Task: estimate the LAK on r2SCAN geometries result for Zn-doped 3C-SiC (F-43m) with 3.12% of the C sites substituted (1.5×10²¹ cm⁻³) (periodic charge-neutral doping, pristine r2SCAN lattice constants, SOC not included) (remark: not checked against measurements; the valence band edge is ill-defined).
Answer: theoretical mean energy of the second-lowest majority-spin impurity band in the gap above the valence band edge 1.30 eV, theoretical bottom of the second-lowest majority-spin impurity band in the gap above the valence band edge 1.18 eV, theoretical upper edge of the second-lowest majority-spin in-gap impurity band relative to the VBM 1.49 eV, filling of the second-lowest majority-spin impurity band in the gap 100 %, fraction of the second-lowest majority-spin impurity band in the gap localized on Zn 28 % and neighbor-atom character around Zn of the second-lowest in-gap impurity band in the majority-spin channel 27 %

Q: What does r2SCAN give for vacancy-mediated Au diffusion in Mo3Al in Pm-3n (Mo-site species + V_Mo pair, chemical-potential range cut off by elemental precipitation or spontaneous vacancies, stability against other compounds not imposed) (remark: this method missed its lab check; an upper bound; diffusion in real samples may be far faster)?
A: The Q with thermal equilibrium vacancies (Mo-rich limit) is 5.63 eV and the Q with thermal equilibrium vacancies (Al-rich limit) is 5.29 eV.

Q: What does rev-vdW-DF2//r2SCAN+rVV10 give for the reaction O-H* + SiCl4 → O-SiCl3* + HCl (first ligand exchange) on (-111) surface of monoclinic HfO2, hydroxylated with 2.3 terminal and 2.3 bridging OH plus 2.3 H2O per nm² (simulation box cross-sectional area: 1.31 nm2) (remark: r2SCAN+rVV10 missed its lab check on barriers; a higher saddle may lie on the way; other bonds change too; the saddle covers only part of the step)?
A: The forward barrier from the adsorbed state is 0.64 eV, the transition-state energy relative to the separated reactants is -0.12 eV and the overall barrier height including desorption, max(Ej − Ei) over all states i and later states j is 1.46 eV.

Task: estimate the r2SCAN+rVV10 result for the removal of one surface atom as H2O(g) on rearranged form of bare monoclinic ZrO2(001), after adsorbing 2.8 HBr per nm² (1.07 nm² cell) (remark: not checked against measurements; a rebuilt layer, which a real surface needn't reach; an upper bound).
Answer: E_removal (easiest site found, any ligands from the surface) 2.05 eV

Task: estimate the B3LYP-D4/C-PCM result for the transition state of the first step in aqueous-phase In-As cleavage of the InAs model compound In(OH)2(H2O)-AsH2 by H2O (6 further explicit waters, in pure water, hydrolysis; at this point: 2 H transfers).
Answer: d(In–As) for the bond to the leaving group 2.598 Å and absolute value of the imaginary frequency 996 1/cm

Task: estimate the LAK on r2SCAN geometries result for a Ga atom (neighbours O at 1.82, 1.83, 1.86 and 1.87 Å; nearest metal Ga at 3.16 Å; 3.92 Å from the defect) at an O vacancy holding one H (charge 0; as H on metal; the missing O was bonded to 3 In and 1 Ga; nearest metals Ga at 1.7 Å, In at 2.2 Å, In at 2.7 Å, In at 2.8 Å and Ga at 3.5 Å) in amorphous indium gallium oxide with an atomic In:Ga ratio of 1:1 (remark: a learned potential made the glass; this form is never the stable one in HSE06).
Answer: integrated s spin density within the atom's PAW sphere 0.005 electrons, np↑ − np↓ within the atomic PAW sphere 0.006 electrons and local d spin magnetization in the PAW sphere 0.001 electrons

Q: What does HSE06 give for a Sc(Hf)-Al(Zr) pair in HfZrO4 in Pc (polar orthorhombic phase, Hf and Zr in alternate (001) planes, charge -1, spin 1/2, about C1 symmetry, nucleus: O with 1 Al at 1.98 Å, 1 Zr at 2.04 Å and 1 Hf at 2.13 Å, 2.5 Å from the atom with the most spin) (remark: this charge is never the stable one)?
A: The Np↑ − Np↓ in the atom's PAW sphere is 0.061 electrons.

Q: What does harmonic transition-state theory on rev-vdW-DF2 give for the reaction Ni(iPr-amd)2* → Ni(iPr-amd)* + iPr-amd* on Ni/Si-terminated NiSi(010) (axes b < a < c) (iPr-amd: N,N'-diisopropylacetamidinate) (remark: this method missed its lab check on barriers; the surface itself rearranges)?
A: The log10 of the forward rate coefficient in s⁻¹ at 200 °C is 8.8, the log10 of the forward rate coefficient in s⁻¹ at 300 °C is 9.3 and the log10 of the forward rate coefficient in s⁻¹ at 400 °C is 9.7.